First-principles data

When cubic Pt<sub>2</sub>Co<sub>2</sub>O<sub>7</sub> (Fd-3m, No. 227) is calculated with r2SCAN+U, the interband contribution to ε<sub>2</sub> at 3 eV is 0.61 and the interband contribution to ε<sub>2</sub> at 5 eV is 12.
When monoclinic ThLi<sub>2</sub>Te<sub>3</sub> (C2/m, No. 12) is calculated with r2SCAN+rVV10, the E<sub>f</sub> is -1.3 eV/atom.
We ran r2SCAN meta-GGA on hexagonal Ni<sub>11</sub>Sc<sub>3</sub>Si<sub>4</sub> (P6<sub>3</sub>/mmc, No. 194) and found that its real dielectric function ε<sub>1</sub>(633 nm) is -6.6 and its imaginary relative permittivity (2nk) at 633 nm is 21.
When orthorhombic Ag<sub>2</sub>CaSiS<sub>4</sub> (I222, No. 23) is calculated with r2SCAN shifted to the HSE06 gap, the static index of refraction (electronic only) is 2.41, the electronic dielectric constant is 5.80, the refractive index at 589 nm is 2.55, the zero-frequency electronic birefringence Δn(0) is 0.158, the birefringence value (Δn) at λ = 589 nm is 0.191 and the direct absorption onset at α = 1 μm⁻¹ is 2.89 eV.
When triclinic GaHgCl<sub>4</sub> (P-1, No. 2) is calculated with r2SCAN+rVV10, the modulus of elasticity in shear is 7.2 GPa, the Young's modulus is 18.2 GPa, the Poisson coefficient is 0.27, the mass density is 4.31 g/cm3, the bulk modulus of elasticity is 12.7 GPa and the Ranganathan–Ostoja-Starzewski anisotropy index is 0.44.
When orthorhombic URhRbS<sub>3</sub> (Cmcm, No. 63) is calculated with r2SCAN meta-GGA, the calculated electronic band gap E<sub>g</sub> with SOC included is 0.00 eV.
We ran r2SCAN meta-GGA on monoclinic CsInF<sub>4</sub>·2H<sub>2</sub>O (C2/c, No. 15) and found that its m<sub>e</sub>* (9° from c*) is 0.53 m_0, its electron effective mass in a direction tilted 9 degrees from the a axis is 0.55 m_0 and its electron effective mass m<sub>e</sub>* along the b direction is 0.61 m_0.
When monoclinic Am<sub>2</sub>BaSi<sub>2</sub>S<sub>8</sub> (Cc, No. 9) is calculated with r2SCAN meta-GGA, the net magnetization is 0.9 μ_B/atom.
We ran r2SCAN meta-GGA on orthorhombic Pt<sub>2</sub>TaMg (Pmm2, No. 25) and found that its reflectance at 450 nm is 45 %, its reflectance at 550 nm is 53 %, its reflectance at 633 nm is 58 % and its reflectance at 650 nm is 58 %.
When Ra3Os2O9 (R-3m) is calculated with r2SCAN meta-GGA, the maximum spin moment within an atomic sphere is 0.63 μB.
When orthorhombic ZrCuKS<sub>3</sub> (Cmcm, No. 63) is calculated with r2SCAN meta-GGA, the E<sub>f</sub> is -1.5 eV/atom.
We ran r2SCAN meta-GGA on orthorhombic IrCo (Pmmn, No. 59) and found that its E<sub>f</sub> is 0.1 eV/atom.
When ZrInBi (I4/mmm) is calculated with r2SCAN+rVV10, the DOS at E<sub>F</sub> with SOC is 0.24 per eV per atom.
When rhombohedral Bi<sub>3</sub>S<sub>4</sub> (R-3m, No. 166) is calculated with r2SCAN+rVV10 (remark: elastically unstable), the elastic constant C<sub>11</sub> is 56.9 GPa, the elastic constant C<sub>12</sub> is 71.5 GPa, the elastic constant C<sub>13</sub> is 26.9 GPa, the elastic constant C<sub>33</sub> is 35.5 GPa, the elastic constant C<sub>44</sub> is 17.7 GPa and the elastic constant C<sub>14</sub> is 8.5 GPa.
When La3AlC3 (Pmma) is calculated with r2SCAN+rVV10, the C 2p orbital occupancy per atom is 3.1 and the normalized first moment of the occupied C 2p projected density of states about E<sub>F</sub> is -3.47 eV.
We ran r2SCAN meta-GGA on CoRh2Pt6 (C2/m) and found that its DOS at E<sub>F</sub> with SOC is 1.00 per eV per atom and its atomization energy per atom with SOC is 5.16 eV/atom.
When monoclinic Be<sub>2</sub>AgCsF<sub>6</sub> (C2/c, No. 15) is calculated with r2SCAN meta-GGA, the CBM effective mass is 0.82 m_0.
When orthorhombic Zn<sub>5</sub>Au<sub>4</sub>Sc<sub>2</sub> (Fmmm, No. 69) is calculated with r2SCAN meta-GGA, the interband contribution to ε<sub>2</sub> at 0.5 eV is 79, the interband contribution to ε<sub>2</sub> at 0.75 eV is 79, the interband contribution to ε<sub>2</sub> at 1 eV is 46, the interband contribution to ε<sub>2</sub> at 1.25 eV is 37, the interband contribution to ε<sub>2</sub> at 1.5 eV is 26 and the interband contribution to ε<sub>2</sub> at 2 eV is 20.
We ran r2SCAN+rVV10 on cubic GeV<sub>4</sub>Te<sub>8</sub> (F-43m, No. 216) and found that its Ge 4s orbital occupancy per atom is 1.6, its normalized first moment of the occupied Ge 4s projected density of states about E<sub>F</sub> is -9.10 eV, its Ge 4p orbital occupancy per atom is 2.4, its V 3d orbital occupancy per atom is 3.8, its normalized first moment of the occupied V 3d projected density of states about E<sub>F</sub> is -1.71 eV and its Te 5s orbital occupancy per atom is 1.8.
When Fe3AuO (Cmcm) is calculated with r2SCAN meta-GGA, the saturation magnetic polarisation J<sub>s</sub> is 1.80 T and the spin polarization at the Fermi level is -40 %.
When orthorhombic Sr<sub>6</sub>Br<sub>7</sub>Cl<sub>5</sub> (Amm2, No. 38) is calculated with r2SCAN+rVV10, the nearest-neighbour Sr–Cl distance is 2.83 Å and the nearest-neighbour Sr–Br distance is 2.97 Å.
When rhombohedral Zr<sub>2</sub>MgC (R-3m, No. 166) is calculated with r2SCAN meta-GGA, the plasma energy ħω_p is 3.09 eV, the rms electron group velocity at E<sub>F</sub> is 4.52 ×10⁵ m/s, the interconnect figure of merit ρλ is 25.2 ×10⁻¹⁶ Ω m², the lowest plasma frequency ω<sub>p</sub> is 2.42 eV, the highest plasma frequency ω<sub>p</sub> in any direction is 3.38 eV and the best-axis ρλ is 21.2 ×10⁻¹⁶ Ω m².
We ran r2SCAN meta-GGA on monoclinic Cu<sub>3</sub>GeO<sub>4</sub> (Cm, No. 8) and found that its d ln μ/d ln V of the magnetic moment μ is 0.04 and its bulk modulus of elasticity is 81.1 GPa.
We ran r2SCAN meta-GGA on SrTi2N3 (Immm) and found that its cell volume per atom is 13 Å³/atom.